Q: What does DFT (r2SCAN) give for a (0001) slab of rhombohedral Al4Ir2Mn in R-3m (20.1 Å film)?
A: The DOS within ~0.2 eV of E_F is 0.341 states/eV per atom, the spin polarization near E_F is -41.18 % and the max. atomic spin moment m_s is 3.557 μ_B.

Task: estimate the r2SCAN+rVV10 result for a neutral missing Cr atom (site 3 of 3) in monoclinic Cr5CsS8 in C2/m (28-atom cell, from the pure elements) (remark: not the ground state; doubtful: it includes the strain energy of another functional's geometry).
Answer: formation enthalpy 4.47 eV